Computed values

According to HSE06 hybrid DFT, a vacancy of Ge in zinc-blende SiGe (F-43m) (an ordered alloy, charge -2, spin 1, about D2d symmetry, nucleus: Ge with 4 Si at 2.40 to 2.43 Å, 2.43 Å from the atom with the most spin, mean of 8 alike) (remark: a lower, rearranged state exists; the state is in doubt; the isotropic part lacks core polarization) has a principal HFCC A(⁷³Ge), smallest in magnitude of -0.95 MHz, an intermediate-magnitude principal value of the ⁷³Ge hyperfine tensor of -1.10 MHz and a principal component of A(⁷³Ge) with the largest absolute value of -2.60 MHz. At the HSE06 hybrid DFT level, interstitial Ge in diamond-cubic Ge (Fd-3m) (at the measured lattice, charge +1, spin 1/2, about Cs symmetry, nucleus: Ge with 4 Ge at 2.44 to 2.46 Å, 3.39 Å from the atom with the most spin, mean of 2 alike) (remark: this charge is never the stable one; the isotropic part lacks core polarization) shows a principal HFCC A(⁷³Ge), smallest in magnitude of -9.14 MHz, an intermediate-magnitude principal value of the ⁷³Ge hyperfine tensor of -9.66 MHz and a principal component of A(⁷³Ge) with the largest absolute value of -10.4 MHz. According to HSE06 hybrid DFT, a substitutional Ge impurity at the Al site in AlN (charge 0, spin 1/2, about Cs symmetry, nucleus: Ge with 4 N at 1.97 to 2.00 Å, part of the defect and with the most spin) (remark: this charge is never the stable one; the isotropic part lacks core polarization) has a principal HFCC A(⁷³Ge), smallest in magnitude of -580 MHz, an intermediate-magnitude principal value of the ⁷³Ge hyperfine tensor of -580 MHz and a principal component of A(⁷³Ge) with the largest absolute value of -604 MHz. At the HSE06 hybrid DFT level, the Ge vacancy in hexagonal GeO2 (charge -1, spin 1/2, about C1 symmetry, nucleus: Ge with 4 O at 1.73 to 1.74 Å, 4.42 Å from the atom with the most spin) (remark: this charge is never the stable one; the isotropic part lacks core polarization) shows a principal HFCC A(⁷³Ge), smallest in magnitude of 0.81 MHz, an intermediate-magnitude principal value of the ⁷³Ge hyperfine tensor of 0.84 MHz and a principal component of A(⁷³Ge) with the largest absolute value of 0.92 MHz. According to HSE06 hybrid DFT, a Ge–H defect pair (Ge_Si–H_i) in Si (charge 0, spin 1/2, about C3v symmetry, nucleus: Ge with 1 H at 1.71 Å and 3 Si at 2.36 Å, part of the defect and with the most spin) (remark: this charge is never the stable one; probably depends on the cell's size; the isotropic part lacks core polarization) has a principal HFCC A(⁷³Ge), smallest in magnitude of -26.1 MHz, an intermediate-magnitude principal value of the ⁷³Ge hyperfine tensor of -26.1 MHz and a principal component of A(⁷³Ge) with the largest absolute value of -57.5 MHz.